DFT results

We ran harmonic transition-state theory on RPBE//rev-vdW-DF2 on the reaction CH3CH(CH3)OH* → CH3CH(CH2)OH* + H* on Ru(0001) precovered with 9.8 CO per nm² (1.02 nm² cell) (remark: any barrier to entering the layer is left out; may be too fast, as any rise to the separated fragments isn't counted) and found that its log10 of the probability of reaction per impinging gas molecule at 300 °C, provided the layer does not block it is -21.9.